Neutral chromium on the yttrium site in Y2Cr2CSi2 (C2/m, #12) (pure-element reservoirs, 28-atom supercell) was studied in PBEsol, where its formation enthalpy equals 3.55 eV. Within r2SCAN+D3(BJ), the (10-10) surface of TiNbSi (P-62m, #189) (17.6 Å thick film) is found to have a density of states N(E) averaged over approximately EF ± 0.2 eV of 0.609 states/eV per atom.